First-principles data

We ran HISS on Ni7PtSn8 [P-3m1] (-2.25% uniaxial strain parallel to [1-100]) and found that its volume is 17.0 Å³/atom. When La4Pb2O [I4/mmm] is calculated with DFT-r2SCAN, the volume is 30.4 Å³/atom. When Cs3PbSb3 [Cm] is calculated with MACE-MPA-0 (machine-learned potential), the shear modulus (Hill average) is 7.25 GPa, the Young's modulus (Hill average) is 18.65 GPa, the Poisson's ratio (Hill average) is 0.287, the longitudinal speed of sound in a polycrystal is 2.232 km/s, the transverse speed of sound in a polycrystal is 1.220 km/s and the elastic Debye temperature is 112.0 K. We ran AM05 on LaIr2SnSi [I4mm] and found that its density of states within about 0.2 eV of the Fermi level is 0.359 states/eV per atom. When delafossite AgAlO2 [R-3m] (-2.4% strain along [1-100], no Poisson relaxation) is calculated with DFT-HSE06, the calculated smallest direct gap is 4.137 eV, the energy relative to the unstrained cell is 6.726 meV/atom and the uniaxial stress, positive in tension is -8.035 GPa. When LaTiNbO6 [P-31c] is calculated with DFT-PBEsol, the calculated band gap is 3.42 eV. We ran WC on MgLa2CoAu [P4/mmm] and found that its density of states within about 0.2 eV of the Fermi level is 0.613 states/eV per atom. When Li2TaBiO6 [R3] is calculated with revTPSS (remark: doubtful: it includes the strain energy of another functional's geometry), the formation energy is -1.93 eV/atom. We ran r2SCAN+rVV10 on PtTaNbTe6 [Cm] and found that its density of states within about 0.2 eV of the Fermi level is 0.238 states/eV per atom. When Cu2ZrS3 [P21/m] is calculated with vdW-DF3-opt2, the volume is 18.8 Å³/atom. We ran HSE06+D3 on Ga3AlTeSe3 [P3m1] (under 4 GPa) and found that its mean electron effective mass is 0.39 m_e. We ran DFT-r2SCAN on Mn3Cr5Fe3Si5 [R3m] (+3% biaxial strain in the (0001) plane, other dimensions held) (remark: doubtful) and found that its mean distance to the nearest neighbour is 2.449 Å, its shortest distance from Si to its first shell of neighbours is 2.375 Å and its longest distance from Si to its first shell of neighbours is 2.997 Å. We ran DFT-HSE06 on Y3Cu4Ge4 [Immm] (+3% uniaxial strain parallel to [001]) and found that its calculated band gap is 0.00 eV. We ran DFT-PBEsol on Cu5Zn4Al [P4/mmm] and found that its formation energy is -0.13 eV/atom. When Ru4Cu3Al3 [Cm] is calculated with DFT-PBEsol, the formation energy is -0.13 eV/atom. We ran DFT-r2SCAN on Y2ZnHfO6 [C2/m] and found that its volume is 12.5 Å³/atom. We ran DFT-PBEsol on Sn2CoNi9 [P4/mmm] and found that its formation energy is -0.12 eV/atom. We ran vdW-DF3-opt1 on Mg3VRh4 [R-3m] and found that its density of states within about 0.2 eV of the Fermi level is 0.446 states/eV per atom. When Zr4Pt7Ge6 [Im-3m] is calculated with PET-OMAD-S (machine-learned potential), the bulk modulus is 172 GPa. We ran DFT-PBEsol on Ba4NiAgO8 [Cmmm] (-1% uniaxial strain parallel to [100]) and found that its volume is 14.9 Å³/atom. When Pb4BiSbBr2 [Imma] is calculated with SevenNet-l3i5 (machine-learned potential), the shear modulus (Hill average) is 6.26 GPa, the Young's modulus (Hill average) is 17.39 GPa, the highest zone-centre vibration of the computed cell is 81.57 cm⁻¹, the energy relative to the P2/m order is 55.49 meV/atom, the Poisson's ratio (Hill average) is 0.388 and the longitudinal speed of sound in a polycrystal is 2.089 km/s. We ran DFT-HSE06 on RbNa2Li3P2 [R-3m] and found that its volume is 23.1 Å³/atom. When NaAgMnTe2 [Cm] (at 1 GPa) is calculated with PBEsol+DMFT, the largest lasting moment of a d shell in the paramagnet is 4.803 μB and the largest instantaneous moment of a d shell is 4.824 μB. We ran PET-OMat-S (machine-learned potential) on TaTiCoIn [P4mm] and found that its formation energy is -0.11 eV/atom.